Li4BaSe2I2 in P4/mmm, no. 123
functional: PBE
Hill-averaged shear modulus GH: 9.85 GPa
VRH-averaged elastic modulus E: 25.64 GPa
C11: 43.02 GPa
C12: 19.35 GPa